Hf6Pd16Si7 (Fm-3m) was studied in LDA, where its density equals 11.54 g/cm³, its energy above competing phases equals 55 meV/atom and its states at Fermi level equals 0.41 per eV per atom.
BeAl2SnN4 (Pmn2_1) was studied in r2SCAN, where its density equals 4.61 g/cm³, its energy above competing phases equals 37 meV/atom and its cohesive energy equals 5.20 eV/atom.
Within r2SCAN, the (010) surface of BaNi5Ga3 (Pmma) (no spin) is found to have a surface energy of 0.8 J/m2.
CaMgCdP2 (P3m1) was studied in r2SCAN, where its density equals 3.63 g/cm³, its energy above competing phases equals -8 meV/atom and its cohesive energy equals 3.28 eV/atom.
Ba3LaBC25F5 (P1) was studied in r2SCAN, where its density equals 3.89 g/cm³, its energy above competing phases equals 32 meV/atom, its cohesive energy equals 6.96 eV/atom and its states at Fermi level equals 0.20 per eV per atom.
Cu2MgAl3PS5 (P-4) was studied in the study of doping limits (r2SCAN, against HSE06's band edges), where its p-type doping limit above the valence-band top equals 1.10 eV, its n-type doping limit below the conduction-band bottom equals 1.07 eV and its lower doping limit equals 1.07 eV.
ZrNb2C2 (R-3m) was studied in r2SCAN, where its volume equals 14 Å³/atom.
CoNiB (P4/mbm) was studied in r2SCAN, where its shear modulus equals 124 GPa and its Young's modulus equals 323 GPa.
Within r2SCAN+rVV10, ordered Na0.5Li0.5VMoO6 (C2/m) is found to have a bulk modulus of 54 GPa.
Nd2Ti3O9 (Cm) was studied in r2SCAN, where its formation energy equals -3.5 eV/atom.
Within HSE06, TaMnCoAl (F-43m) is found to have a calculated least direct gap of 1.57 eV and a calculated band gap with spin-orbit coupling of 1.33 eV.
Within r2SCAN, a (01-11)-oriented HfMnAs2 surface (P-3m1) is found to have a surface energy of 1.1 J/m2.
Within r2SCAN, Mg21Ta10N30 (Cm) is found to have a density of 7.13 g/cm³, an energy above competing phases of 90 meV/atom, a cohesive energy of 5.46 eV/atom and a states at Fermi level of 0.12 per eV per atom.
Within r2SCAN, the (210) surface of Mg3ZnO4 (Pm-3m) is found to have a surface energy of 1.7 J/m2.
Within the study of a defect in HSE06 (with r2SCAN+rVV10's lattice and size correction), an interstitial H atom in Ta2NbO4(PO4)2F (P2_1/c) is found to have a formation energy of interstitial H⁺ at the valence-band top, from H2 gas, by HSE06 of -2.83 eV.
Si3N4 (P6/m) (face: (1 0 0)) was studied in r2SCAN, where its surface energy of the lowest termination of (100) equals 1.51 J/m².